compound; symmetry; system; theory; remark; result
Ti3CuGa3; C2/m; (100) surface, 9.8 Å film; LDA; -; DOS near E_F (about ±0.2 eV) 0.990 states/eV per atom
Ba5Sr4Ca4; #2; neutral Ba vacancy defect (site 1 of 3), 26 atoms/cell; HSE06; -; DOS near E_F (about ±0.4 eV) 1.186 states/eV per atom
MgTl2SnS4; #121; Ge atom occupying a Sn lattice site, substitution level 1/4; WC; doubtful: it includes the strain energy of another functional's geometry; substitution energy E_sub 0.06 eV
Sr2PdIn2Sn4; I4/mmm; -; r2SCAN; -; heat of formation -0.46 eV/atom
YSc4AlN6; C2/m; (100) surface, 9.5 Å film; HSE06; doubtful: the cell's symmetry or starting geometry may have kept it from a lower structure; calculated min. direct gap 1.599 eV
pyrite-type PtN2; -; Y atom occupying a Pt lattice site, substitution level 1/8; PET-OMat-S (machine-learned potential); -; substitution energy E_sub -2.03 eV
SrY4Rh5(110) surface; #123; 9.6 Å thick; HSE06; -; workfunction 3.34 eV
Ag2Cr2SiS6; #12; -; HSE06; not the ground state; magnetic moment per atom 0.55 μ_B/atom
RuIrO4; #109; neutral Ru vacancy defect, 24 atoms/cell; HSE06; -; DOS near E_F (about ±0.4 eV) 0.265 states/eV per atom
CaLaCuSSe2; #63; neutral La vacancy defect, 36 atoms/cell; PBEsol; -; "calculated maximum gap around the Fermi energy 1.032 eV; calculated HOMO-LUMO energy gap ΔE_HL 0.000 eV"
FeCoNi4(110) surface; #25; 4.0 Å thick; HSE06; -; magnetic moment per atom 1.44 μ_B/atom
GaAl2P2As; #8; neutral P vacancy defect (next to 3 Al and 1 Ga), 36 atoms/cell; r2SCAN; -; "average outward movement of the atoms coordinating the defect site -0.166 Å; largest displacement magnitude among host-lattice atoms 0.402 Å"